According to rev-vdW-DF2, an antiparallel bilayer of MgBr2 on HfSe2 in AbC BaC stacking (sites lettered from the bottom, anions in capitals, strained to a common lattice) (remark: not checked against measurements) has a calculated bandgap energy of 0.61 eV. At the DD-PBE0 on HSE06 geometries level, Si on Al's site next to a vacancy of N in wurtzite AlN (P63mc) (charge +1, spin 1/2, about Cs symmetry, nucleus: N with 4 Al at 1.88 to 1.90 Å, 4.88 Å from the atom with the most spin, mean of 2 alike) shows an isotropic ¹⁴N hfcc of 13.7 MHz, a ¹⁴N anisotropic hyperfine constant b (A∥ = a + 2b) of 1.92 MHz, an e²Qq/h (¹⁴N) of 0.12 MHz and a Voronoi spin population of the atom of 0.042 electrons. At the LDA on rescaled PBEsol geometries level, the solute Co on the (0001) surface of Ru (P63/mmc) (unreconstructed, with the A step (close-packed, with a square microfacet), on the vicinal (01-19) surface with terraces 10.5 Å wide on average, between A and B steps in turn, one Co per 8.1 Å of step, with Co attached to the step as an adatom) shows a Co magnetic moment of 1.1 Bohr magnetons. According to DFT-HSE06, the Y-Al pair (Y_Zr–Al_Zr) in HfZrO4 (Pc, #7) (polar orthorhombic phase, Hf and Zr in alternate (001) planes, charge -1, spin 1/2, about C1 symmetry, nucleus: Y with 8 O at 2.14 to 3.04 Å, part of the defect, 2.58 Å from the atom with the most spin) (remark: this charge is never the stable one; the isotropic part lacks core polarization) has a ⁸⁹Y isotropic hyperfine coupling constant of 0.30 MHz and a ⁸⁹Y uniaxial hyperfine constant (A∥ − a_iso)/2 of -0.89 MHz. At the DFT-r2SCAN level, a Ga atom (with a share of the trapped electrons; neighbours O at 1.84, 1.92 and 1.99 Å; nearest metal In at 2.58 Å; 4.33 Å from the defect) at interstitial H (charge -1; as a hydroxyl; nearest metals Ga at 2.4 Å, In at 2.7 Å, Ga at 2.8 Å, Ga at 3.1 Å and Ga at 3.2 Å) in amorphous InGaO_x (In/Ga = 1/2) (remark: a learned potential made the glass; metals trap two of the electrons, and in HSE06 such forms are almost never as stable as charge +1; includes a lasting rearrangement of the glass) shows a s-electron gain inside the atomic sphere vs. the same atom with no defect of 0.16. According to ωB97M-V/SMD//B3LYP-D4 with no outer waters and a literature proton hydration energy, the half-reaction [CuF2(H2O)4]⁺(aq) + e⁻ → [CuF2(H2O)4](aq) (remark: this method missed its lab check; the method's mean absolute error on like measurements is 0.49 V) has a standard electrode potential relative to the standard hydrogen electrode (SHE) of 3.02 V. According to DFT-HSE06, the Zr-Si pair (Zr_Hf–Si_Hf) in polar orthorhombic HfO2 (Pca21, #29) (charge -1, spin 1/2, about C1 symmetry, nucleus: O with 3 Hf at 2.08 to 2.14 Å, 2.61 Å from the atom with the most spin) (remark: the electron may be partly the host's own) has a Fermi contact hyperfine coupling a_iso of ¹⁷O of -48.5 MHz, an anisotropic ¹⁷O hyperfine coupling constant b (A∥ = a + 2b) of -5.05 MHz, a ¹⁷O quadrupole coupling constant of -1.26 MHz, an EFG asymmetry (V_xx − V_yy)/V_zz of 0.56, a Voronoi spin population of the atom of 0.051 electrons and a net s-electron spin within the atom's projector augmented-wave sphere of 0.005 electrons. At the DD-PBE0 + transition-state theory with r²SCAN prefactors level, an H-occupied O vacancy in amorphous In-Ti oxide with In:Ti = 5:1 (averaged over sites) (remark: a learned potential made the glass; not checked against measurements; in r2SCAN it would probably ionise first at some sites) shows a base-10 logarithm of the transition-state-theory rate (per second) of the lowest-barrier H hop between metal neighbors, q = +1, 100 °C of -5.4, a base-10 logarithm of the transition-state-theory rate (per second) of the lowest-barrier H hop between metal neighbors, q = +1, 250 °C of -0.1 and a base-10 logarithm of the transition-state-theory rate (per second) of the lowest-barrier H hop between metal neighbors, q = +1, 400 °C of 2.9. According to DFT-r2SCAN, an O atom (bonded to 2 In and 2 Zn; 3.53 Å from the defect) at interstitial H (charge +1; as a hydroxyl; nearest metals Zn at 2.4 Å, Zn at 2.6 Å, In at 2.7 Å, In at 2.9 Å and In at 2.9 Å) in amorphous InZnO_x (In/Zn = 2/1) (remark: not checked against measurements; a learned potential made the glass; without the cell's charged background, about 0.2 eV higher per unit of positive charge; with the core hole its sign may differ) has an initial-state O 1s core-level binding energy shift relative to the O average in the defect-free film of 0.50 eV and a ΔE_B(O 1s, initial state) with respect to the same site in the defect-free cell of 0.14 eV. According to DFT-PBEsol, V on Al's site in alpha-Al2O3 (R-3c) (charge +2) has a V–O distance to the 3 nearest O neighbors of 1.78 Å, a V–O bond-stretching stiffness for each of the 3 O atoms closest to V of 14.9 eV/Å², an interatomic distance r between V and its 4th–6th closest O atoms of 1.99 Å and a V–O stretching force constant for the 4th to 6th nearest O atoms of 2.8 eV/Å². According to r²SCAN on HSE06 geometries, the F-B pair (F_O–B_Mg) in MgO (charge -1, spin 1/2, about Cs symmetry, nucleus: O with 5 Mg at 1.95 to 2.06 Å, 2.56 Å from the atom with the most spin, mean of 2 alike) (remark: in a test radical the isotropic part was over 25% off the all-electron value) has a Fermi contact hyperfine coupling a_iso of ¹⁷O of -20.5 MHz and an anisotropic ¹⁷O hyperfine coupling constant b (A∥ = a + 2b) of -3.42 MHz. At the RPBE ΔSCF on r²SCAN+rVV10 geometries level, a C atom (bonded to 3 H and C; one of 4 alike) of intact adsorbed SiH3(NiPr2) on bare cubic TaN(100), distorted (coverage 0.65 per nm²) (remark: not checked against measurements; the thin slab distorts; the surface is metastable, as it has a lower form; the slab is probably too thin, so it may be 0.4 eV off; at best metastable, as a reacted form is lower; the hole is probably overscreened in this small cell) shows a work-function-corrected C 1s BE shift (adsorbate-free surface Φ added) relative to C bonded to 3 H and C in gas-phase SiH3(NiPr2) of -1.44 eV. At the DFT-r2SCAN level, a Sn substitutional on Zr (Sn_Zr) in monoclinic ZrO2 (P21/c, #14) (total magnetic moment 1 μB for q = -1 and 0 μB for q = -2) (remark: one charge is never the lowest (negative U); the host also self-traps holes; such barriers missed their lab check, and real ones can be far lower) shows a classical hole trapping barrier from configuration-coordinate potential energy curves, defect charge -2 before capture of 1.61 eV and a non-radiative hole-capture barrier by Marcus theory, starting from charge state -2 of 1.68 eV. According to HSE06 on r²SCAN+rVV10 geometries, vacancy-compensated Y-doped Pca2₁ HfO2, Y on 6.25% of cation sites and vacancies on 1.56% of O sites ((111) film, -1% biaxial strain, Hf30Y2O63 SQS cell, homogeneous polarization switching via the tetragonal phase) (remark: not checked against measurements) has a transition-state energy for polarization switching, relative to the initial polar state of 59.8 meV per formula unit. At the DFT-r2SCAN level, dissolved Pt in VN (P-6m2, #187) (chemical potentials bounded by the elemental phases or spontaneous vacancy formation, competing compounds not considered) (remark: this method missed its lab check; may not be converged with the cell's size; this route is in doubt) shows an activation energy for N-vacancy-mediated diffusion at equilibrium under V-rich conditions, referenced to the most stable site of 4.61 eV and an equilibrium activation energy Q for diffusion via N vacancies in the N-rich limit, measured from its lowest-energy site of 12.74 eV. According to dielectric-dependent r²SCAN hybrid on r²SCAN geometries, interstitial La at the perfect screw dislocation in Si (Fd-3m, #227) (Burgers vector 1/2⟨110⟩, line along ⟨110⟩, core structure: glide set, reconstructed with a double period, one defect per 15.4 Å of line) (remark: the same calculation in r2SCAN missed its lab check; the clean core has a lower form, which was corrected for) has a dislocation binding energy of the defect with charge +1, positive if attractive of 3.58 eV. At the r²SCAN+rVV10 level, cation-codoped polar orthorhombic HfO2 containing Sr (3.12% of cation sites) and Nb (6.25% of cation sites) (0 GPa, Hf29Nb2SrO64 quasirandom supercell, single configuration) shows an effective coordination number around O of 3.3 and an average first-shell bond length of O of 2.125 Å. According to rev-vdW-DF2, the reaction BHOC(CH3)(CHC(CH3)(O))* → BOC(CH3)(CHC(CH3)(O))* + H* on Pt(111) (remark: this method missed its lab check; the saddle has no imaginary mode on a rigid slab) has a forward activation barrier from the adsorbed reactant of 0.07 eV. According to DFT-HSE06, the complex formed by a vanadium substitutional on Si and a Cl substitutional on C in 4H-SiC (4H polytype, charge -1, spin 3/2, on the hexagonal site of C and the hexagonal site of Si, about Cs symmetry, nucleus: Si with 4 C at 1.85 to 1.90 Å, 2.78 Å from the atom with the most spin, mean of 2 alike) has a Voronoi spin population of the atom of 0.065 electrons, a net s-electron spin within the atom's projector augmented-wave sphere of 0.003 electrons, a p-orbital spin population in the atom's PAW sphere of 0.007 electrons and an atomic d spin population ρ_d (PAW sphere) of 0.013 electrons. At the DFT-r2SCAN level, the vacancy-Si pair (V_In–Si_Ga) in InGaZnO4 (P2/m, #10) (cation-ordered structure, In site coordinated by 6 O, average distance 2.19 Å, total magnetic moment 2 μB for q = 0 and 1 μB for q = -1) (remark: one charge is never the lowest (negative U); the same atoms are lower as another defect; such values missed their lab check) shows an effective mode energy in charge state 0, one-dimensional 0/-1 configuration coordinate of 22 meV, a Franck–Condon relaxation energy in charge state -1 after a vertical transition from charge state 0 of 0.42 eV, a S_HR in charge state -1, from the geometry of charge state 0 of 10, an effective mode energy in charge state -1, one-dimensional 0/-1 configuration coordinate of 25 meV and a free-to-bound emission linewidth at 0 K (electron capture in charge state 0) of 0.36 eV. According to ωB97M-V//ωB97X-D3(BJ), the vapor-phase ligand metathesis of WBr5 with SiH(CH3)3 giving WHBr4 and SiBr(CH3)3 has a quantum tunnelling correction factor at 100 °C from the Eckart model for the highest transition state of 1, a quantum tunnelling correction factor at 200 °C from the Eckart model for the highest transition state of 1, a quantum tunnelling correction factor at 300 °C from the Eckart model for the highest transition state of 1 and a quantum tunnelling correction factor at 400 °C from the Eckart model for the highest transition state of 1. According to DFT-HSE06, an As DB [one Al, one Ga, one In back-bonded] near the Al2O3/As-terminated In0.5Ga0.5As(001) interface (1.1 Å into the In0.5Ga0.5As from interface 1, the upper As-terminated (001) face of In0.5Ga0.5As against Al2O3, total charge 0, reaction: As-H + H2O → As-OH + H2) (remark: one path at one site in one model; an end point may not be fully relaxed; may include a change elsewhere in the stack; more than one step, with one saddle converged; not checked against measurements) has a ΔE_TS relative to a lone neutral passivated DB and H2O gas of 2.02 eV. At the rev-vdW-DF2 level, SiH4 on Si-precovered (17.7 nm⁻²), Si-terminated Mo3Si(110) (simulation cell of 1.35 nm² in the surface plane) (remark: this method missed its lab check on clean surfaces; the search may have missed a lower arrangement of the layer; it binds differently on the clean surface) shows an E_ads − E_ads(clean surface), positive if weaker of 1.05 eV. At the r²SCAN+rVV10 level, the band of the rock of CH3 bonded to N (mixed with the antisymmetric N-C stretch of CH3 bonded to N; the 4th highest in wavenumber of 4 such; one mode per cell) at the reacting site after the step SiMe3(NMe2) → SiMe3* + NMe2* on clean germanium (100) surface with p(2×2) dimer buckling (lateral cell size 1.3 nm²) (remark: the product may have lower forms) shows a wave number (harmonic) of 1066 cm^-1 and a ν̃_harm with H replaced by ²H of 828 cm^-1. According to G0W0@ωB97X-D3(BJ)//ωB97X-D3(BJ), gaseous NbCl5(PMe3) (name: pentachloro(trimethylphosphine)niobium) (remark: not checked against measurements) has an ionisation energy of occupied level 13, counted from the highest, degenerate levels grouped of 15.7 eV, an ionisation energy of occupied level 14, counted from the highest, degenerate levels grouped of 16.2 eV, an ionisation energy of occupied level 15, counted from the highest, degenerate levels grouped of 18.7 eV, an ionisation energy of occupied level 16, counted from the highest, degenerate levels grouped of 23.3 eV, an ionisation energy of occupied level 17, counted from the highest, degenerate levels grouped of 24.3 eV and an ionisation energy of occupied level 18, counted from the highest, degenerate levels grouped of 24.7 eV. At the RPBE ΔSCF on r²SCAN+rVV10 geometries level, a surface Cu atom (bonded to 9 Cu, and to As of the adsorbate; 0.1 Å above the adsorbate-free surface's top heavy atom) beside intact adsorbed AsH2(tBu) on bare Cu(111) (coverage 1.14 per nm²) (remark: its lab check passed, but had no case like this) shows a Cu 2p3/2 core-level binding energy relative to E_F (calibrated against one experimental peak) of 933.02 eV and a ΔBE(Cu 2p3/2) vs. the substrate peak of 0.21 eV. According to DFT-HSE06, the H interstitial (H_i) in cubic Sc2O3 (Ia-3, #206) (total magnetic moment 0 μB for q = +1 and 1 μB for q = 0) (remark: one charge is never the lowest (negative U); one vibration describes it poorly; such values missed their lab check) has a S_HR in charge state +1, from the geometry of charge state 0 of 52, an effective mode energy in charge state +1, one-dimensional +1/0 configuration coordinate of 98 meV and an effective mode energy in charge state 0, one-dimensional +1/0 configuration coordinate of 66 meV. According to binary-encounter-Bethe (BEB) theory on G0W0 levels//ωB97X-D3(BJ), gaseous IBr (name: iodine monobromide) (remark: not checked against measurements) has a Maxwell-averaged electron ionisation rate coefficient ⟨σv⟩ at T_e = 2 eV of 4.2e-16 m³/s, a Maxwell-averaged electron ionisation rate coefficient ⟨σv⟩ at T_e = 3 eV of 3.2e-15 m³/s, a Maxwell-averaged electron ionisation rate coefficient ⟨σv⟩ at T_e = 5 eV of 1.9e-14 m³/s and a Maxwell-averaged electron ionisation rate coefficient ⟨σv⟩ at T_e = 10 eV of 8.4e-14 m³/s. According to DD-r²SCAN, the Mn-F pair (Mn_Ga–F_N) in GaN (energetically preferred configuration in each charge state) (remark: not checked against measurements) has a transition level (+/-) above E_v of 3.27 eV, a pressure coefficient of ε(+1/-1) − E_V of 0 meV/GPa and a pressure coefficient of E_C − ε(+1/-1) of 38 meV/GPa. At the RPBE ΔSCF on r²SCAN+rVV10 geometries level, an F atom (bonded to C) of intact adsorbed CF on clean (100)-oriented TiN surface (surface concentration Γ = 0.86 nm⁻²) (remark: not checked against measurements; at best metastable, as a reacted form is lower) shows a F 1s BE shift (after adding the work function of the surface without adsorbates, reference: F attached to H in HF vapor) of -6.20 eV. At the RPBE//r²SCAN+rVV10 level, the etch step CH3F(g) → CH3 (on 1 Ni) + F (on 1 Ni) (CH3F breaking its C-F bond) on (100)-oriented NiO with a clean surface (lateral cell area of 1.38 nm²) (remark: not checked against measurements; no Hubbard U) shows a ΔE‡ relative to the adsorbed state of 1.70 eV, an E_TS − E_separated reactants of 1.85 eV, a reverse activation barrier, E_a,rev of 1.32 eV and an overall energy barrier (largest energy rise from any state to any later state) of 1.85 eV. According to r²SCAN+rVV10, the band of the Mo-O stretch of O bonded to Mo and two Ti (one mode per cell) at the reacting site before the step MoO2Cl* → MoO2* + Cl* (earlier: MoO2Cl2 dissociates at its bond to Cl) on anatase TiO2(101), bare (lateral cell size 1.2 nm²) (remark: such values missed their lab check in r2SCAN+rVV10) has a wave number (harmonic) of 776 cm^-1.